DFT results

Mn2CrV3(PO4)6 in P1 was studied in r2SCAN+U, where its d(log moment)/d(log volume) equals 0.16 and its bulk modulus equals 143 GPa.
Within r²SCAN, CoFe2NPt in No. 123 is found to have a d(log moment)/d(log volume) of 0.52 and a bulk modulus of 215 GPa.
NiRuScSn in No. 216 was studied in r²SCAN, where its d(log moment)/d(log volume) equals 2.11 and its bulk modulus equals 155 GPa.
Within r²SCAN, Ni2RhSc in No. 123 is found to have a d(log moment)/d(log volume) of 1.94 and a bulk modulus of 168 GPa.
CScY in No. 11 was studied in r2SCAN+rVV10, where its d(log moment)/d(log volume) equals 0.55 and its bulk modulus equals 68.9 GPa.
Mn2MoNb3 in No. 123 was studied in r²SCAN, where its d(log moment)/d(log volume) equals 2.79 and its bulk modulus equals 139 GPa.
CCrFeSc2Si2 in No. 8 was studied in r²SCAN, where its d(log moment)/d(log volume) equals 2.09 and its bulk modulus equals 138 GPa.
La4ScY4 in No. 139 was studied in r²SCAN, where its d(log moment)/d(log volume) equals 2.03.
Within r²SCAN, BiLa4Sn2 in No. 122 is found to have a d(log moment)/d(log volume) of 4.19 and a bulk modulus of 49.4 GPa.
Within r²SCAN, SrCa2LaRu in P4/mmm is found to have a d(log moment)/d(log volume) of 4.39 and a bulk modulus of 27.9 GPa.
Within r²SCAN, MnS8Y6 in No. 225 is found to have a d(log moment)/d(log volume) of 0.05 and a bulk modulus of 86.8 GPa.
Within r²SCAN, BaCa2La in No. 123 is found to have a d(log moment)/d(log volume) of 0.99 and a bulk modulus of 15.7 GPa.
Within r²SCAN, Co2CuTi in No. 123 is found to have a d(log moment)/d(log volume) of 2.64 and a bulk modulus of 187 GPa.
Within r²SCAN, Tm3Fe2Ge3 in Cmcm (remark: 4f moments left out) is found to have a d(log moment)/d(log volume) of 0.89 and a bulk modulus of 96.4 GPa.
Within r²SCAN, CoCu4Ni7 in No. 164 is found to have a d(log moment)/d(log volume) of 1.22 and a bulk modulus of 198 GPa.
B4La3 in No. 71 was studied in r²SCAN, where its d(log moment)/d(log volume) equals -2.78.
Within r²SCAN, AlCo2Er2 in No. 71 (remark: 4f moments left out) is found to have a d(log moment)/d(log volume) of 3.54 and a bulk modulus of 88.4 GPa.
FN2Sr2 in No. 15 was studied in r²SCAN, where its d(log moment)/d(log volume) equals 0.26 and its bulk modulus equals 54.9 GPa.
Within r²SCAN, CoSc4 in No. 87 is found to have a d(log moment)/d(log volume) of 0.70 and a bulk modulus of 62.3 GPa.
Mn3RuTi4 in No. 47 was studied in r²SCAN, where its d(log moment)/d(log volume) equals 4.74 and its bulk modulus equals 109 GPa.
Mg4Mo3O12 in No. 62 was studied in r2SCAN+U, where its d(log moment)/d(log volume) equals 0.11 and its bulk modulus equals 98.1 GPa.
Within r2SCAN+rVV10, Nb3Se4Te2 in No. 156 is found to have a d(log moment)/d(log volume) of 1.08 and a bulk modulus of 30.6 GPa.
Within r²SCAN, Eu3Rh4Pb13 in Pm-3n is found to have a d(log moment)/d(log volume) of 0.03 and a bulk modulus of 64.5 GPa.
Within r²SCAN, Co7P4 in No. 187 is found to have a d(log moment)/d(log volume) of 2.27 and a bulk modulus of 222 GPa.
Within r²SCAN, Er7Au2Te2 in C2/m (remark: 4f moments left out) is found to have a d(log moment)/d(log volume) of -0.34 and a bulk modulus of 66.4 GPa.
Au2Pd3Pt in No. 123 was studied in r²SCAN, where its d(log moment)/d(log volume) equals 0.59 and its bulk modulus equals 185 GPa.
Pd2RhV2 in No. 139 was studied in r²SCAN, where its d(log moment)/d(log volume) equals 4.76 and its bulk modulus equals 192 GPa.
Within r²SCAN, CoFe2Ni3 in No. 65 is found to have a d(log moment)/d(log volume) of 0.41 and a bulk modulus of 205 GPa.
MnPd9Y2 in No. 123 was studied in r²SCAN, where its d(log moment)/d(log volume) equals 0.09 and its bulk modulus equals 143 GPa.
Within r²SCAN, Hf2MoCo in P4/mmm is found to have a d(log moment)/d(log volume) of 2.24 and a bulk modulus of 155 GPa.
MnCu2Zn in Fm-3m was studied in r²SCAN, where its d(log moment)/d(log volume) equals 0.43 and its bulk modulus equals 123 GPa.
Within r²SCAN, CoNi2Sb in No. 123 is found to have a d(log moment)/d(log volume) of 0.87 and a bulk modulus of 179 GPa.